Simulation summary

When Ba3Ti2S6 [I4/mmm] (+1% (001) biaxial strain, out-of-plane dimension fixed) is calculated with PBEsol, the magnetic moment per atom is 0.04 μ_B/atom. We ran r2SCAN+rVV10 on Mn3HgTe4 [P1] (+3% uniaxial strain along [010]) and found that its magnetic moment per atom is 0.00 μ_B/atom. When Ti4MoCu3 [P4/mmm] (lattice fixed to that of Ti4MoRu3) is calculated with HSE12s, the magnetic moment per atom is 0.38 μ_B/atom. We ran BLYP on Li2MnSnSe4 [I-4] (+1.5% isotropic strain within the (001) plane) and found that its magnetic moment per atom is 0.00 μ_B/atom.